According to r2SCAN+rVV10, Ba4Br4Ir (C2/m, #12) has an unscreened Drude plasma frequency ħω_p of 1.54 eV, an unscreened plasma energy (minimum over polarisation directions) of 0.43 eV, a lowest bulk plasmon energy of 1.09 eV, a threshold photon energy ħω_ib for interband absorption of 1.58 eV, a spectral width of the transmission window above the plasmon of 0.49 eV and a solar absorptance of an opaque sample of 78 %.
At the r²SCAN level, Sc3Se4 (C2/m, #12) shows an unscreened Drude plasma frequency ħω_p of 3.07 eV, an unscreened plasma energy (minimum over polarisation directions) of 2.64 eV, a lowest bulk plasmon energy of 1.27 eV, a spectral width of the transmission window above the plasmon of 0.90 eV, a solar absorptance of an opaque sample of 70 % and a VLT (10 nm film) of 73 %.
According to r²SCAN, Ga3PtSc2 (Fmmm, #69) has an unscreened Drude plasma frequency ħω_p of 3.85 eV, an unscreened plasma energy (minimum over polarisation directions) of 2.75 eV, a lowest bulk plasmon energy of 13.88 eV, a solar absorptance of an opaque sample of 44 %, a VLT (10 nm film) of 22 % and a width of the hyperbolic frequency range of 0.00 eV.
According to r²SCAN, Al5Ni2 (C2/c, #15) has an unscreened Drude plasma frequency ħω_p of 4.39 eV, an unscreened plasma energy (minimum over polarisation directions) of 3.73 eV, a lowest bulk plasmon energy of 17.34 eV, a plasmonic quality factor −ε_1/ε_2 at 633 nm of 0.02, a solar absorptance of an opaque sample of 36 % and a VLT (10 nm film) of 13 %.
At the r²SCAN level, C3W2Zr2 (C2/m, #12) shows an unscreened Drude plasma frequency ħω_p of 4.27 eV, an unscreened plasma energy (minimum over polarisation directions) of 3.82 eV, a lowest bulk plasmon energy of 21.86 eV, a solar absorptance of an opaque sample of 47 %, a VLT (10 nm film) of 26 % and a width of the hyperbolic frequency range of 0.00 eV.
According to r²SCAN, AgAu3Al2 (C2/m) has an unscreened Drude plasma frequency ħω_p of 5.59 eV, an unscreened plasma energy (minimum over polarisation directions) of 5.30 eV, a plasmonic quality factor −ε_1/ε_2 at 633 nm of 0.62, a solar absorptance of an opaque sample of 29 %, a VLT (10 nm film) of 21 % and a width of the hyperbolic frequency range of 0.00 eV.
According to r²SCAN, SrPd6Sb4 (P-6m2) has an unscreened Drude plasma frequency ħω_p of 4.01 eV, an unscreened plasma energy (minimum over polarisation directions) of 3.72 eV, a lowest bulk plasmon energy of 14.44 eV, a plasmonic quality factor −ε_1/ε_2 at 633 nm of 0.53, a solar absorptance of an opaque sample of 40 % and a VLT (10 nm film) of 41 %.
According to r²SCAN, Hf2Na2S6Zr (C2/m, #12) has an unscreened Drude plasma frequency ħω_p of 3.44 eV, an unscreened plasma energy (minimum over polarisation directions) of 0.94 eV, a lowest bulk plasmon energy of 1.60 eV, a spectral width of the transmission window above the plasmon of 1.00 eV, a solar absorptance of an opaque sample of 65 % and a VLT (10 nm film) of 91 %.